Computed values

Formula, Space group, Method, Bulk modulus [GPa]
ZnMn2(PO4)2·H2O, P21/c, r2SCAN+U, 82
N3NaSi2, #36, DFT-r2SCAN, 200
AuKO2, #64, DFT-r2SCAN, 44
CaCoSi, #129, DFT-r2SCAN, 65